{"formula": "BN (boron nitride)", "sg": "F4̄3m", "case": "chromium incorporated on the boron sublattice, charge 0, spin 3/2, about C2v symmetry, nucleus: B with 4 N at 1.53 to 1.58 Å, 2.66 Å from the atom with the most spin, mean of 4 alike", "xc": "PBEsol on HSE06 geometries", "a_iso(¹¹B) [MHz]": 6.54, "axial part b of the boron-11 hyperfine tensor (where A∥ = a + 2b) [MHz]": 1.23, "net unpaired spin inside the atomic Voronoi polyhedron [electrons]": 0.022}